Crystal & Symmetry & System & Theory & Result \\
\hline
hexagonal tantalum niobium vanadium nitride (TaNb$_{2}$VN$_{4}$) & P-6m2, No. 187 & chromium incorporated on the vanadium sublattice, 1 out of 4 & DFT-r2SCAN & electronic density of states near the Fermi level (within about 0.4 eV) 0.155 states/eV per atom \\
rhombohedral NiPd$_{7}$Al$_{8}$ intermetallic & R3, No. 146 & - & MACE-MPA-0 (machine-learned potential) & speed of sound (shear waves, polycrystal) 2.976 km s⁻¹; Θ$_{D}$ (elastic) 407.1 K \\
TaHf$_{2}$SSe$_{5}$ & - & neutral selenium vacancy (site 1 of 5) in a sheet, 27 atoms per supercell & DFT-HSE06 & vacuum work function 4.87 eV \\
tetragonal AuZn$_{4}$Ga intermetallic & P4/mmm, No. 123 & (110) slab, film thickness 4.8 Å & DFT-HSE06 & calculated VBM–CBM gap 0.00 eV \\
orthorhombic titanium telluride (Ti$_{5}$Te) & Cmmm, No. 65 & (100) slab, film thickness 4.0 Å & DFT-r2SCAN & vacuum work function 3.84 eV \\
rhombohedral GaZnAsS & R3m, No. 160 & (11-20) slab, film thickness 17.6 Å & r²SCAN+D3(BJ) & ionization potential 5.46 eV \\
CaMg2Ir & Cmcm & - & DFT-r2SCAN & cell parameter a 4.247 Å; lattice constant b 10.35 Å; c-axis length 8.023 Å \\
M'-TaYO$_{4}$ & P2/c, No. 13 & - & G0W0+BSE & exciton binding energy (lowest direct state) 1.147 eV; energy of the first bright exciton 5.683 eV; optical absorption threshold at 10 per micron 5.603 eV; reflectivity at 589 nm 13.49 %; index of refraction at 589 nm 2.161 \\